Computed values

Crystal, Symmetry, System, Theory, Remark, Mean outward shift of the defect site's first shell of neighbours [Å], Largest shift of a host atom [Å]
MgCu₅, #216, "neutral V_{Cu} (6-fold site), 48-atom cell", r²SCAN, -, -0.077, 0.096
Mg8YAg4, C2/m, "neutral Mg vacancy (14-fold site), 26-atom cell", r²SCAN, -, -0.004, 0.174
Ge₃Si₁₃, #25, "neutral V_{Si} (site 9 of 9), 32-atom cell", PBEsol, -, -0.198, 0.388
Y₂AgCu₄Ga₃, #115, "neutral Ga_{Y}, 30-atom cell", r²SCAN, -, 0.013, 0.192
Ru3Co, P-6m2, "neutral Co-on-Ru antisite (next to 3 Co and 9 Ru), 36-atom cell", r²SCAN, -, -0.014, 0.050
W₂Mo₂SSe₇, #156, "neutral V_{Se} (site 1 of 7), 36-atom cell", r²SCAN+D3(BJ), -, -0.084, 0.093
InGaP₂, #115, "neutral P_{In} (site 1 of 2), 32-atom cell", r²SCAN, "doubtful: the cell, or its vacuum, may be too small for this result", -0.128, 0.424
ZrTiSiGe, #6, "neutral Zr_{Ti} (7-fold site), 32-atom cell", r²SCAN, -, 0.051, 0.088
tetragonal BiOBr, P4/nmm, "neutral Br vacancy, 24-atom cell", r²SCAN+D3(BJ), -, -0.009, 0.051
TaMnRuGa, #216, "neutral Ru_{Ta}, 32-atom cell", PBEsol, -, -0.039, 0.055
Zn₆S₃Se₂Te, #8, "neutral Te_{Se} (site 1 of 2), 36-atom cell", HSE06, -, 0.128, 0.132
FePtPdCu, #119, "neutral V_{Pd}, 32-atom cell", r²SCAN, -, -0.048, 0.069
Ga6Al2P3As5, Pm, "neutral P vacancy (site 2 of 3), 32-atom cell", r²SCAN, -, -0.126, 0.562
InGa₆AlP₈, #1, "neutral V_{P} (site 4 of 8), 32-atom cell", r²SCAN, -, -0.122, 0.326
Pd3Cu3Ga2, Pmmm, "neutral Pd-on-Ga antisite, 32-atom cell", r²SCAN, -, 0.023, 0.126
TiVO₃, #161, "neutral v_{O}, 40-atom cell", r²SCAN, -, -0.034, 0.113
MnTiF₆, #225, "neutral V_{Ti}, 32-atom cell", r²SCAN, -, 0.359, 0.359
CaTiF₆, #148, "neutral V_{Ca}, 32-atom cell", PBEsol, -, 0.024, 0.030
Ag₅Al, #123, "neutral V_{Ag} (site 3 of 3), 24-atom cell", r²SCAN, -, -0.026, 0.048
LiGeBiTe3, P3m1, "neutral Te-on-Bi antisite, 24-atom cell", r²SCAN, -, 0.010, 0.162
Ti2AlC, R3m, "neutral Al vacancy, 64-atom cell", r²SCAN, -, 0.024, 0.126
Y₈SbAs₃Te₄, #166, "neutral V_{Te} (site 1 of 2), 32-atom cell", r²SCAN, -, -0.108, 0.120
NbWMoCo₅, #38, "neutral V_{W}, 32-atom cell", r²SCAN, doubtful, -0.046, 0.211
Ge₇S₂Te₅, #8, "neutral V_{Ge} (site 1 of 7), 56-atom cell", r²SCAN, -, 0.040, 0.490
Mg₄AgIn₅, #123, "neutral V_{In} (site 3 of 3), 40-atom cell", r²SCAN, -, -0.044, 0.079
Zr₃TiO, #221, "neutral V_{Ti}, 35-atom cell", r²SCAN, -, 0.061, 0.096
Hf2Ge, P-62m, "neutral Ge vacancy (site 2 of 2), 27-atom cell", r²SCAN, -, 0.008, 0.175
YbPb, P4/mmm, "neutral Pb vacancy, 32-atom cell", r²SCAN, -, -0.008, 0.115
Hf2V3Pt, R-3m, "neutral Pt-on-V antisite, 24-atom cell", r²SCAN, -, 0.053, 0.078
rhombohedral Zn₂GeO₄, -, "neutral V_{O} (site 3 of 4), 42-atom cell", r²SCAN, -, 0.073, 0.689
Ti₂Ni₂Ga, #127, "neutral Ga_{Ti}, 30-atom cell", r²SCAN, -, -0.020, 0.182
Cs₂GeBr₆, #225, "neutral Br_{Ge}, 36-atom cell", r²SCAN, -, 0.235, 0.571